DFT results

| Crystal | System | Theory | Result |
|---|---|---|---|
| the third transition state in the aqueous cleavage of the Si-Si bond of SiH2(NH2)-SiH3 (a cluster model of silicon-rich nitride) by OH⁻ | 3 further explicit waters, etchant at 1 mol/L, associative path; at this point: H transfer | ωB97M-V/SMD//B3LYP-D4 | charge of the central Si in Knizia's intrinsic atomic orbital scheme 1.30 e; leaving-silicon IAO charge -0.03 e |
| second intermediate in the aqueous cleavage of the Si-Si bond of SiH(SiH₃)₂-SiH₃ (a cluster model of silicon) by OH⁻ | 2 further explicit waters, etchant at 1 mol/L, associative path; at this point: with the bond broken and a new group on the center | ωB97M-V/SMD//B3LYP-D4 | charge of the central Si in Knizia's intrinsic atomic orbital scheme 0.67 e; leaving-silicon IAO charge -0.23 e; Si-O Wiberg bond order (new bond) 0.75 |
| third transition state in the aqueous cleavage of the Si-Si bond of SiH(SiH3)2-SiH3 (a cluster model of silicon) by F⁻ | 2 further explicit waters, etchant at 1 mol/L, associative path; at this point: Si-O forms and H transfer | ωB97M-V/SMD//B3LYP-D4 | charge of the central Si in Knizia's intrinsic atomic orbital scheme 0.72 e; leaving-silicon IAO charge -0.09 e; Si-O Wiberg bond order (forming bond) 0.27 |
| second intermediate in the aqueous cleavage of the Si-Si bond of Si(SiH3)2F-SiH3 (a cluster model of silicon) by F⁻ with NH4⁺ | 3 further explicit waters, etchant at 1 mol/L, its parts already together, associative path; at this point: with the bond broken and a new group on the center | ωB97M-V/SMD//B3LYP-D4 | charge of the central Si in Knizia's intrinsic atomic orbital scheme 1.14 e; leaving-silicon IAO charge -0.28 e |